Calculated properties

Au2CdSn in P21/m, (10-1) surface, slab: large | RPBE | ΔE_OH* (RPBE): 0.33 eV | ΔE_OOH* (RPBE): 3.66 eV | OH adsorption energy minus OOH adsorption energy using the RPBE functional: -3.327 eV